| formula | symmetry | system | method | remark | result |
|---|---|---|---|---|---|
| Ir₃Fe | Cmcm, #63 | - | r2SCAN | - | net spin moment 0.00 μB per atom |
| MgBaAsO₄F | C2/c, #15 | - | B3LYP | - | computed E_gap 6.16 eV |
| NiPtZr₂Si₂ | R3m, #160 | - | PBEsol | - | ΔE_f -0.95 eV/atom |
| ReLiO₄ | I4₁cd, #110 | - | HSE06 | - | bulk modulus B 26 GPa |
| NiAg₂GeSe₄ | I-4, #82 | ferromagnetic (001) planes stacked antiferromagnetically | r2SCAN | doubtful: it includes the strain energy of another functional's geometry | energy with respect to the ferromagnetically initialized state 5.27 meV per Ni atom |
| PbBa₄Br₁₀ | I4/m, #87 | - | GLLB-SC | - | computed E_gap 6.43 eV |
| SnAg₂SrS₄ | I222, #23 | - | BLYP | - | computed smallest valence-to-conduction band gap at the same k-point 1.056 eV |
| C₃H₁₂GaN | R3m, #160 | under 8 GPa pressure | r²SCAN+D3(BJ) | doubtful | hole conductivity effective mass (directional harmonic mean) 0.991 m_0 |